Relaxed structures from a DFT study of these cases:
- Pt on Si's site with added H near the interface of SiO2 on Si(001)
- Pt on Si's site near the interface of SiO2 on Si(001)

They can include metastable forms and reference structures, such as a clean host or a free molecule. Learned potentials proposed many of the starting structures, and made any amorphous part.

A periodic cell (H7O86PtSi165, charge -2, net moment 1 μB), relaxed in HSE06:
259
Lattice="12.1738 0 0 0 12.1738 0 -0.3008 0.1299 29.8115" pbc="T T T"
O 0.962 8.343 0.029
O 5.978 6.091 0.13
Si 9.361 11.274 0.139
O 3.817 1.393 0.241
Si 2.457 8.966 0.424
O 10.431 10.134 0.516
Si 2.267 0.936 0.572
Si 5.295 1.93 0.723
Si 4.489 5.57 0.657
Si 7.461 6.633 0.708
Si 11.721 7.7 0.661
Si 7.122 10.582 0.663
Si 11.907 3.926 0.771
Si 9.561 3.312 0.935
O 9.857 0.353 1.011
Si 2.323 10.995 1.705
Si 3.517 7.355 1.839
Si 6.115 0.092 1.953
Si 1.119 2.449 1.974
Si 12.099 5.89 2.009
Si 7.205 8.605 1.962
Si 10.911 9.454 1.953
Si 4.823 3.751 2.084
Si 8.413 4.988 2.072
Si 9.658 1.416 2.244
Si 0.52 10.43 3.19
Si 4.171 11.574 3.166
Si 2.922 3.159 3.333
Si 1.766 6.658 3.279
Si 5.322 8.024 3.26
Si 6.639 4.298 3.434
Si 10.25 5.574 3.415
Si 9.042 9.107 3.356
Si 7.805 0.703 3.459
Si 11.584 1.792 3.465
Si 3.544 1.237 4.576
Si 1.126 8.563 4.564
Si 4.743 9.819 4.643
Si 10.88 3.69 4.706
Si 2.366 4.933 4.739
Si 5.989 6.194 4.66
Si 8.44 10.975 4.689
Si -0.049 12.124 4.743
Si 7.202 2.495 4.809
Si 9.653 7.361 4.787
Si 1.78 0.628 6.032
Si 5.325 1.85 6.036
Si 11.525 7.987 6.041
Si 2.927 9.171 5.992
Si 6.584 10.386 6.018
Si 9.067 3.085 6.089
Si 0.521 4.321 6.06
Si 4.2 5.546 6.057
Si 7.797 6.75 6.076
Si 10.26 11.569 6.062
Si 5.975 0.034 7.389
Si 9.67 1.242 7.408
Si 1.143 2.472 7.382
Si 4.771 3.691 7.396
Si 8.432 4.913 7.421
Si -0.071 6.149 7.406
Si 3.559 7.368 7.395
Si 7.186 8.579 7.41
Si 10.88 9.774 7.435
Si 2.355 10.985 7.392
Si 7.816 0.652 8.733
Si 11.491 1.879 8.752
Si 2.95 3.102 8.757
Si 6.602 4.284 8.76
Si 10.27 5.535 8.757
Si 1.75 6.738 8.767
Si 5.381 7.952 8.778
Si 9.023 9.165 8.759
Si 0.534 10.414 8.772
Si 4.167 11.582 8.763
Si -0.07 0.08 10.125
Si 3.556 1.262 10.097
Si 7.231 2.468 10.115
Si 10.914 3.715 10.121
Si 2.372 4.915 10.139
Si 5.973 6.096 10.13
Si 9.612 7.33 10.11
Si 1.126 8.57 10.103
Si 4.762 9.77 10.133
Si 8.428 11.014 10.097
Si 5.388 1.858 11.45
Si 11.444 7.956 11.413
Si 10.252 11.654 11.449
Si 1.746 0.694 11.501
Si 9.062 3.121 11.457
Si 0.558 4.35 11.512
Si 4.169 5.527 11.54
Si 7.805 6.685 11.487
Si 2.958 9.087 11.479
Si 6.607 10.398 11.454
Si 10.833 9.795 12.741
Si 2.326 10.957 12.743
Si 9.687 1.324 12.82
Si -0.026 6.225 12.802
Si 7.184 8.546 12.774
Si 5.994 12.225 12.818
Si 1.198 2.532 12.913
Si 4.78 3.639 12.851
Si 8.419 4.87 12.902
Si 3.419 7.278 12.937
Si 7.83 0.757 14.146
Si 10.347 5.546 14.104
Si 5.351 7.937 14.105
Si 8.995 9.204 14.083
Si 0.493 10.351 14.077
Si 4.147 11.505 14.105
Si 11.501 1.938 14.218
Si 3.071 2.986 14.335
Si 6.565 4.219 14.259
Pt 1.677 6.547 14.362
H 0.461 6.085 15.311
Si 9.744 7.417 15.395
Si 1.034 8.519 15.442
Si 8.371 11.064 15.402
Si -0.098 12.171 15.412
Si 5.99 6.16 15.467
Si 4.776 9.728 15.503
Si 3.6 1.039 15.598
Si 10.981 3.793 15.594
Si 7.17 2.404 15.736
Si 2.641 4.834 15.694
Si 7.964 6.606 16.599
Si 2.808 9.284 16.735
Si 6.431 10.905 16.727
Si 10.277 11.427 16.701
Si 8.944 3.591 16.838
Si 11.297 8.495 16.826
Si 1.796 12.211 16.8
Si 0.788 4.266 16.949
Si 5.545 1.024 16.964
O 8.338 5.091 17.105
Si 4.444 5.466 17.081
O 10.707 9.954 17.268
O 2.344 10.754 17.295
O 0.501 5.669 17.728
H 10.013 0.148 17.861
H 5.136 4.398 17.872
O 7.827 7.617 17.883
O 3.083 8.337 18.07
O 6.884 10.154 18.136
O 1.317 0.654 18.237
O 0.955 3.222 18.214
O 11.399 7.814 18.317
O 9.269 3.136 18.391
Si 4.176 7.26 18.608
Si 11.751 6.342 18.834
Si 7.022 8.676 18.776
Si 1.577 2.011 19.048
O 10.393 5.499 19.039
O 5.533 8.092 18.98
Si 4.606 1.321 19.173
O 3.189 2.153 19.248
Si 9.697 4.155 19.574
O 4.34 12.009 19.823
O 3.731 6.721 20.118
O 5.619 2.108 20.179
O 0.413 6.401 20.201
O 7.834 8.829 20.174
O 8.425 4.612 20.445
O 0.788 1.898 20.471
O 10.767 3.387 20.483
H 2.133 11.003 20.601
O 6.098 5.741 20.8
O 7.988 1.457 21.102
H 2.416 7.971 21.099
O 8.709 11.141 21.145
Si 3.465 11.391 21.055
O 10.578 0.858 21.162
Si 11.539 2.173 21.172
Si 4.714 6.361 21.361
Si 6.535 2.025 21.498
Si 7.283 4.915 21.512
Si 8.111 9.687 21.506
Si 9.099 0.433 21.664
Si 0.549 6.984 21.677
O 4.2 10.105 21.709
O 1.757 8.046 21.796
O 6.711 3.516 22.098
O 11.35 7.71 22.093
O 3.34 0.349 22.217
O 5.049 7.69 22.212
O 4.023 5.232 22.293
O 6.717 9.8 22.305
O 9.176 9.019 22.503
O 5.846 1.093 22.646
O 0.765 5.705 22.649
Si 5.232 9.248 22.586
O 11.774 2.641 22.71
O 7.784 5.806 22.774
Si 4.322 1.144 23.209
O 3.878 2.69 23.187
O 9.988 4.578 23.22
Si 10.374 8.254 23.231
O 9.024 0.524 23.285
Si 3.881 4.246 23.559
Si 11.015 3.503 23.841
Si 8.961 5.645 23.865
O 9.729 7.042 24.099
Si 1.077 5.317 24.169
O 4.997 9.421 24.192
O 2.471 4.541 24.273
O 11.235 9.177 24.254
O 11.29 0.239 24.493
Si 9.842 0.938 24.6
O 4.228 0.467 24.689
O 10.105 2.523 24.746
O -0.066 4.305 24.724
O 5.043 4.528 24.661
O 1.126 6.666 25.041
O 1.683 12.001 24.985
O 4.798 7.06 25.162
O 8.407 5.119 25.282
Si 5.428 8.515 25.463
O 7.051 8.512 25.641
Si 0.212 12.162 25.635
Si 3.077 0.113 25.768
O 9.059 0.463 25.91
Si 4.943 5.614 25.854
Si 11.163 9.384 25.862
O 9.579 9.424 26.157
O -0.254 10.754 26.325
Si 1.118 7.378 26.483
O 2.254 8.529 26.509
O 0.314 1.315 26.598
O 11.866 8.14 26.643
O 2.904 1.4 26.744
O 6.28 5.733 26.738
Si 8.058 9.279 26.659
O 3.297 11.015 26.734
Si 7.755 5.085 26.752
O 3.683 5.226 26.767
O 7.455 10.773 26.837
O 4.802 8.994 26.882
O 7.469 3.569 27.21
Si 8.282 12.113 27.203
Si 3.308 9.491 27.264
Si 1.559 1.932 27.482
O 1.753 3.553 27.635
O 1.399 6.21 27.588
O 7.286 1.06 27.777
Si 2.488 5.008 27.82
O 8.717 5.906 27.769
O 8.14 8.486 28.06
Si 7.291 2.536 28.432
O 9.32 11.737 28.38
Si 8.726 7.168 28.82
O 2.999 9.398 28.849
O 1.281 1.221 28.907
H -0.178 4.289 29.169
H 6.04 10.499 29.228
O 5.894 2.611 29.26
O 3.174 5.177 29.275
O 10.254 7.447 29.345
O 8.555 2.837 29.379

A periodic cell (H7O86PtSi165, charge -1), relaxed in HSE06:
259
Lattice="12.1738 0 0 0 12.1738 0 -0.3008 0.1299 29.8115" pbc="T T T"
O 0.97 8.351 0.036
O 5.987 6.102 0.138
Si 9.372 11.283 0.139
O 3.827 1.4 0.25
Si 2.465 8.973 0.427
O 10.439 10.14 0.519
Si 2.276 0.943 0.573
Si 5.305 1.939 0.727
Si 4.498 5.579 0.658
Si 7.472 6.643 0.71
Si 11.727 7.707 0.661
Si 7.133 10.591 0.665
Si 11.916 3.935 0.771
Si 9.571 3.32 0.935
O 9.869 0.357 1.017
Si 2.334 11.003 1.709
Si 3.528 7.364 1.842
Si 6.126 0.101 1.956
Si 1.129 2.458 1.974
Si 12.109 5.899 2.01
Si 7.218 8.616 1.966
Si 10.92 9.462 1.954
Si 4.834 3.761 2.087
Si 8.424 4.997 2.073
Si 9.669 1.424 2.244
Si 0.53 10.438 3.191
Si 4.184 11.582 3.168
Si 2.931 3.169 3.332
Si 1.776 6.667 3.279
Si 5.335 8.033 3.262
Si 6.652 4.308 3.435
Si 10.26 5.584 3.415
Si 9.054 9.121 3.362
Si 7.816 0.714 3.461
Si 11.595 1.802 3.464
Si 3.555 1.248 4.573
Si 1.139 8.572 4.564
Si 4.76 9.828 4.647
Si 10.892 3.7 4.705
Si 2.377 4.943 4.738
Si 6.004 6.204 4.662
Si 8.454 10.992 4.697
Si -0.038 12.133 4.741
Si 7.215 2.507 4.811
Si 9.666 7.371 4.787
Si 1.79 0.639 6.027
Si 5.336 1.86 6.032
Si 11.537 7.998 6.04
Si 2.941 9.18 5.991
Si 6.601 10.395 6.024
Si 9.083 3.097 6.089
Si 0.532 4.332 6.058
Si 4.213 5.555 6.054
Si 7.813 6.76 6.078
Si 10.274 11.591 6.071
Si 5.987 0.048 7.386
Si 9.689 1.268 7.424
Si 1.153 2.482 7.376
Si 4.786 3.701 7.391
Si 8.453 4.923 7.423
Si -0.058 6.16 7.404
Si 3.575 7.377 7.392
Si 7.205 8.587 7.416
Si 10.89 9.786 7.43
Si 2.367 10.998 7.385
Si 7.826 0.667 8.732
Si 2.963 3.102 8.745
Si 11.515 1.913 8.774
Si 6.622 4.287 8.752
Si 10.289 5.55 8.764
Si 1.764 6.748 8.761
Si 5.397 7.958 8.777
Si 9.043 9.176 8.767
Si 0.542 10.434 8.759
Si 4.178 11.593 8.756
Si -0.063 0.092 10.122
Si 3.57 1.27 10.092
Si 7.25 2.482 10.117
Si 2.394 4.918 10.121
Si 6.008 6.1 10.118
Si 9.633 7.339 10.124
Si 1.135 8.589 10.081
Si 4.771 9.779 10.124
Si 8.427 11.025 10.092
Si 10.943 3.757 10.158
Si 5.406 1.856 11.443
Si 11.47 7.993 11.421
Si 10.243 11.681 11.434
Si 1.756 0.698 11.489
Si 9.082 3.138 11.467
Si 4.209 5.494 11.504
Si 7.824 6.692 11.496
Si 2.959 9.096 11.458
Si 6.606 10.402 11.451
Si 0.616 4.388 11.552
Si 10.794 9.822 12.726
Si 2.321 10.959 12.735
Si 9.687 1.335 12.824
Si 7.153 8.543 12.773
Si 5.997 12.225 12.817
Si 1.214 2.524 12.918
Si 4.815 3.631 12.853
Si 8.471 4.891 12.914
Si 0.034 6.302 12.852
Si 3.42 7.24 12.854
Si 0.45 10.41 14.045
Si 7.829 0.759 14.148
Si 5.318 7.906 14.109
Si 8.965 9.212 14.082
Si 4.144 11.501 14.098
Si 11.5 1.952 14.219
Si 10.396 5.585 14.155
Si 3.095 2.954 14.327
Si 6.601 4.217 14.267
Pt 1.738 6.629 14.421
Si 9.706 7.44 15.412
Si 0.912 8.564 15.4
Si 8.351 11.064 15.406
Si -0.132 12.193 15.436
Si 5.976 6.14 15.472
Si 4.767 9.718 15.487
Si 3.594 1.01 15.613
Si 10.97 3.792 15.612
H 0.666 6.409 15.616
Si 7.167 2.392 15.747
Si 2.622 4.783 15.684
Si 7.938 6.603 16.617
Si 2.799 9.214 16.686
Si 6.414 10.896 16.732
Si 10.239 11.439 16.725
Si 1.774 12.173 16.803
Si 8.929 3.586 16.852
Si 11.238 8.518 16.854
Si 5.536 1.015 16.977
Si 0.769 4.224 16.959
O 8.322 5.088 17.104
Si 4.422 5.44 17.072
O 2.238 10.658 17.206
O 10.669 9.972 17.32
H 5.074 4.331 17.835
O 0.523 5.608 17.781
H 9.97 0.176 17.869
O 7.816 7.611 17.898
O 3.054 8.274 18.019
O 0.942 3.113 18.149
O 6.872 10.146 18.134
O 1.366 0.566 18.279
O 11.425 7.792 18.302
O 9.262 3.137 18.397
Si 4.16 7.231 18.608
Si 7.001 8.671 18.786
Si 11.758 6.324 18.852
O 5.504 8.089 18.945
O 10.387 5.5 19.035
Si 1.581 1.957 19.051
Si 4.601 1.31 19.188
O 3.187 2.149 19.245
Si 9.695 4.155 19.585
O 4.321 11.995 19.819
O 3.725 6.711 20.118
O 5.619 2.096 20.181
O 0.411 6.408 20.217
O 7.802 8.827 20.183
O 8.423 4.613 20.45
O 0.782 1.883 20.464
O 10.78 3.387 20.471
H 2.121 11.001 20.617
O 6.094 5.743 20.797
O 7.988 1.461 21.106
H 2.415 7.987 21.123
O 8.697 11.141 21.134
Si 3.454 11.387 21.068
O 10.571 0.857 21.155
Si 11.535 2.168 21.174
Si 4.71 6.358 21.369
Si 6.534 2.023 21.506
Si 7.278 4.917 21.517
Si 8.098 9.691 21.513
Si 9.095 0.429 21.666
Si 0.545 6.992 21.696
O 4.191 10.101 21.713
O 1.749 8.058 21.811
O 6.703 3.518 22.095
O 11.341 7.714 22.097
O 3.342 0.355 22.216
O 5.043 7.694 22.206
O 4.021 5.231 22.298
O 6.707 9.808 22.314
O 9.17 9.023 22.5
O 5.846 1.091 22.65
Si 5.224 9.249 22.596
O 11.771 2.644 22.705
O 0.764 5.711 22.66
O 7.78 5.808 22.776
Si 4.323 1.145 23.217
O 3.881 2.692 23.189
O 9.988 4.587 23.216
Si 10.367 8.261 23.237
O 9.026 0.51 23.284
Si 3.88 4.245 23.569
Si 11.01 3.506 23.84
Si 8.959 5.649 23.867
O 9.72 7.049 24.101
Si 1.075 5.316 24.18
O 4.989 9.419 24.199
O 2.468 4.539 24.278
O 11.23 9.184 24.256
O 11.293 0.248 24.497
Si 9.84 0.937 24.601
O 4.229 0.466 24.693
O 10.092 2.525 24.733
O -0.07 4.301 24.726
O 5.043 4.529 24.666
O 1.684 12.007 24.989
O 1.125 6.664 25.053
O 4.803 7.061 25.164
O 8.407 5.12 25.283
Si 5.429 8.516 25.47
O 7.051 8.518 25.645
Si 0.213 12.168 25.64
Si 3.078 0.117 25.774
O 9.056 0.466 25.91
Si 4.946 5.616 25.86
Si 11.163 9.39 25.866
O 9.579 9.431 26.16
O -0.254 10.76 26.328
Si 1.117 7.382 26.492
O 2.253 8.532 26.516
O 0.316 1.321 26.604
O 11.865 8.145 26.647
O 2.907 1.406 26.748
O 6.283 5.735 26.743
Si 8.058 9.285 26.663
O 3.298 11.018 26.739
Si 7.76 5.089 26.754
O 3.684 5.232 26.772
O 7.455 10.778 26.846
O 4.803 8.995 26.888
O 7.477 3.572 27.213
Si 8.285 12.118 27.207
Si 3.31 9.495 27.268
Si 1.563 1.938 27.485
O 1.757 3.559 27.643
O 1.401 6.216 27.6
O 7.291 1.064 27.787
Si 2.49 5.015 27.826
O 8.722 5.911 27.77
O 8.143 8.492 28.064
Si 7.299 2.542 28.435
O 9.328 11.745 28.381
Si 8.733 7.174 28.819
O 1.289 1.226 28.913
O 3.005 9.404 28.855
H -0.168 4.3 29.17
H 6.045 10.505 29.235
O 5.904 2.621 29.267
O 3.181 5.184 29.282
O 10.261 7.453 29.349
O 8.564 2.843 29.384

A periodic cell (H7O86PtSi165, net moment 1 μB), relaxed in HSE06:
259
Lattice="12.1738 0 0 0 12.1738 0 -0.3008 0.1299 29.8115" pbc="T T T"
O 0.975 8.326 0.03
O 5.99 6.078 0.131
Si 9.377 11.255 0.13
O 3.832 1.373 0.246
Si 2.471 8.948 0.415
O 10.442 10.11 0.511
Si 2.28 0.919 0.563
Si 4.501 5.554 0.648
Si 5.31 1.912 0.718
Si 7.476 6.621 0.697
Si 11.734 7.68 0.651
Si 7.137 10.565 0.654
Si 11.921 3.909 0.762
Si 9.575 3.293 0.922
O 9.876 0.325 1.015
Si 2.339 10.977 1.698
Si 3.532 7.34 1.835
Si 6.13 0.074 1.946
Si 10.923 9.434 1.944
Si 1.133 2.432 1.966
Si 12.114 5.872 2.002
Si 7.22 8.591 1.957
Si 4.838 3.736 2.077
Si 8.428 4.972 2.06
Si 9.673 1.398 2.233
Si 0.533 10.412 3.18
Si 4.188 11.556 3.158
Si 2.936 3.143 3.323
Si 1.781 6.641 3.271
Si 5.338 8.009 3.254
Si 7.82 0.688 3.45
Si 6.656 4.283 3.423
Si 10.263 5.558 3.403
Si 9.056 9.095 3.351
Si 11.599 1.777 3.455
Si 3.56 1.221 4.564
Si 1.142 8.547 4.554
Si 4.765 9.804 4.64
Si 10.895 3.675 4.693
Si 2.38 4.917 4.73
Si 6.006 6.179 4.651
Si 8.457 10.965 4.685
Si -0.036 12.106 4.73
Si 7.22 2.481 4.798
Si 9.668 7.345 4.775
Si 1.793 0.609 6.014
Si 5.344 1.833 6.021
Si 0.534 4.305 6.047
Si 4.217 5.527 6.045
Si 11.538 7.974 6.027
Si 2.944 9.155 5.981
Si 6.606 10.373 6.018
Si 9.087 3.07 6.077
Si 7.815 6.736 6.066
Si 10.275 11.563 6.058
Si 9.687 1.237 7.41
Si 1.153 2.451 7.361
Si 4.791 3.671 7.381
Si 8.454 4.898 7.405
Si -0.058 6.135 7.39
Si 3.582 7.351 7.381
Si 7.215 8.564 7.409
Si 10.89 9.76 7.42
Si 2.37 10.971 7.377
Si 5.995 12.199 7.383
Si 7.832 0.646 8.734
Si 2.965 3.063 8.727
Si 6.629 4.261 8.739
Si 10.286 5.527 8.748
Si 1.766 6.722 8.743
Si 0.541 10.409 8.748
Si 4.18 11.572 8.747
Si 11.514 1.874 8.754
Si 5.403 7.937 8.766
Si 9.05 9.154 8.767
Si -0.066 0.061 10.116
Si 3.566 1.239 10.092
Si 7.253 2.465 10.118
Si 10.929 3.719 10.122
Si 2.393 4.883 10.089
Si 6.028 6.081 10.099
Si 9.637 7.311 10.122
Si 1.134 8.56 10.066
Si 4.785 9.761 10.112
Si 8.434 11.003 10.095
Si 5.402 1.839 11.436
Si 11.485 7.953 11.421
Si 2.952 9.097 11.434
Si 10.253 11.65 11.442
Si 1.75 0.655 11.49
Si 9.09 3.122 11.468
Si 0.61 4.316 11.497
Si 4.223 5.447 11.456
Si 7.828 6.678 11.505
Si 6.607 10.392 11.454
Si 10.785 9.772 12.729
Si 9.688 1.314 12.823
Si 4.833 3.627 12.841
Si 0.062 6.204 12.798
Si 3.475 7.215 12.774
Si 7.145 8.534 12.775
Si 2.318 10.924 12.759
Si 5.989 12.218 12.815
Si 1.205 2.492 12.901
Si 8.501 4.888 12.922
Si 7.819 0.764 14.141
Si 5.301 7.926 14.129
Si 8.955 9.2 14.098
Si 0.436 10.342 14.054
Si 4.124 11.541 14.111
Si 11.502 1.922 14.22
Si 10.439 5.581 14.19
Si 3.067 3.037 14.294
Si 6.614 4.223 14.266
Pt 1.761 6.853 14.322
Si 9.734 7.453 15.443
Si 8.337 11.073 15.398
Si -0.138 12.147 15.431
Si 5.983 6.152 15.462
Si 4.743 9.753 15.506
Si 3.582 1.092 15.606
Si 10.96 3.758 15.631
Si 2.537 4.935 15.586
H 0.62 6.972 15.592
Si 7.164 2.397 15.75
Si 0.882 8.658 15.653
Si 7.943 6.608 16.619
Si 6.408 10.912 16.737
Si 10.197 11.494 16.734
Si 1.767 0.089 16.789
Si 2.823 9.325 16.81
Si 8.917 3.585 16.871
Si 0.72 4.357 16.946
Si 5.526 1.034 16.978
Si 4.348 5.546 17.01
Si 11.137 8.594 17.005
O 8.318 5.093 17.104
O 2.308 10.798 17.294
O 10.546 10.045 17.427
H 4.855 4.337 17.727
O 0.391 5.779 17.67
H 9.932 0.308 17.812
O 7.819 7.636 17.876
O 3.064 8.381 18.13
O 6.858 10.159 18.135
O 1.272 0.756 18.189
O 1.073 3.344 18.183
O 9.261 3.147 18.41
O 11.298 7.872 18.451
Si 4.15 7.269 18.639
Si 7.008 8.683 18.788
Si 11.71 6.381 18.892
Si 1.591 2.083 19.037
O 5.52 8.085 18.956
O 10.38 5.504 19.082
Si 4.608 1.317 19.197
O 3.202 2.162 19.242
Si 9.674 4.158 19.614
O 4.316 11.996 19.809
O 3.733 6.639 20.083
O 5.637 2.086 20.182
O 0.459 6.431 20.198
O 7.828 8.829 20.168
O 0.781 1.962 20.435
O 10.756 3.391 20.497
O 8.39 4.61 20.452
H 2.125 11.001 20.612
O 6.068 5.711 20.817
O 10.592 0.852 21.142
O 8.003 1.448 21.099
O 8.719 11.13 21.129
Si 3.465 11.388 21.066
Si 11.536 2.178 21.18
Si 4.678 6.338 21.37
H 1.983 8.67 21.414
Si 6.549 2.004 21.513
Si 7.257 4.903 21.538
Si 8.106 9.685 21.509
Si 9.115 0.419 21.659
Si 0.555 6.953 21.715
O 4.167 10.081 21.705
O 11.331 7.684 22.049
O 1.818 7.92 21.982
O 6.71 3.492 22.115
O 3.345 0.348 22.213
O 5.04 7.683 22.179
O 3.989 5.22 22.309
O 6.696 9.805 22.276
O 9.167 9.003 22.497
O 5.854 1.059 22.64
Si 5.221 9.23 22.579
O 11.776 2.63 22.714
O 0.747 5.661 22.657
O 7.772 5.796 22.786
Si 4.334 1.129 23.219
O 3.896 2.674 23.18
O 9.977 4.555 23.21
Si 10.374 8.233 23.213
O 9.04 0.498 23.274
Si 3.871 4.225 23.573
Si 11.003 3.486 23.849
Si 8.961 5.627 23.866
O 9.739 7.021 24.082
Si 1.069 5.282 24.185
O 11.249 9.152 24.226
O 4.998 9.401 24.181
O 2.452 4.488 24.282
O 11.304 0.231 24.483
Si 9.849 0.914 24.598
O 4.239 0.443 24.689
O 10.091 2.502 24.741
O -0.086 4.286 24.739
O 5.037 4.51 24.665
O 1.136 6.638 25.04
O 1.695 11.987 24.976
O 4.81 7.042 25.151
O 8.417 5.104 25.285
Si 5.435 8.497 25.456
O 7.058 8.496 25.626
Si 0.223 12.145 25.627
Si 11.171 9.364 25.838
Si 3.084 12.269 25.77
O 9.065 0.431 25.901
Si 4.949 5.601 25.856
O 9.586 9.407 26.124
O -0.246 10.732 26.302
Si 1.122 7.359 26.48
O 2.258 8.508 26.508
O 0.323 1.295 26.595
O 11.868 8.12 26.625
Si 8.07 9.259 26.642
O 2.914 1.385 26.741
O 6.287 5.715 26.738
O 3.3 10.996 26.734
Si 7.761 5.064 26.752
O 3.685 5.222 26.767
O 7.464 10.748 26.838
O 4.809 8.977 26.873
O 7.475 3.546 27.204
Si 8.291 12.089 27.199
Si 3.315 9.471 27.258
Si 1.568 1.917 27.475
O 1.761 3.537 27.634
O 1.399 6.194 27.591
O 7.297 1.036 27.777
Si 2.491 4.995 27.818
O 8.726 5.876 27.774
O 8.164 8.464 28.043
Si 7.302 2.514 28.424
O 9.335 11.719 28.375
Si 8.741 7.149 28.807
O 3.014 9.377 28.847
O 1.293 1.206 28.905
H -0.158 4.274 29.163
H 6.046 10.477 29.227
O 5.909 2.592 29.261
O 3.18 5.163 29.276
O 10.267 7.423 29.343
O 8.567 2.815 29.374
